When a Nb-for-Ta substitution (site 1 of 2) in trigonal Ta2MoSi2C5 (space group #156) (12.5% Nb) is calculated with v2-sregTM, the density of states within about 0.4 eV of the Fermi energy is 0.424 states/eV per atom. We ran HSE03 on the (010) facet of orthorhombic Co6Ga5Ge (space group #65) (6.0 Å film) (remark: doubtful) and found that its net magnetic moment μ is 0.82 μB per atom. We ran GGA-PBEsol on the (100) facet of monoclinic Pt5Al (space group #12) (11.5 Å film) and found that its surface energy σ is 1.89 J/m2. When the (110) facet of cubic ScIrCoGa (space group #216) (12.9 Å film) is calculated with BEEF-vdW, the density of states within about 0.2 eV of the Fermi energy is 0.566 states/eV per atom. We ran HSE on Cl substituting for F in Cs3TeO3F3 (space group R3) (1 in 9) and found that its calculated maximum bandgap in the neighbourhood of the Fermi energy is 4.253 eV and its calculated occupied-unoccupied gap is 4.253 eV. We ran r²SCAN+SOC on the (110) surface of Ti2NbPd (space group P4/mmm) (9.0 Å film) (remark: doubtful: it includes the strain energy of another functional's geometry) and found that its surface energy σ is 2.10 J/m2. We ran DFT-LDA on the (11-20) facet of AlB2-type tantalum diboride (6.2 Å film) and found that its work function φ is 5.15 eV. As measured, TaB2 (P6/mmm) has a work function of 4.09 eV (298 K). We ran HSE on a Ga-for-Si substitution in cubic TiMnRuSi (space group #216) (1 in 8) and found that its density of states within about 0.4 eV of the Fermi energy is 0.167 states/eV per atom, its degree of spin polarisation around EF is -87.52 %, its total magnetization of the cell is 8.914 Bohr magnetons and its maximum atom-resolved spin moment is 1.580 Bohr magnetons.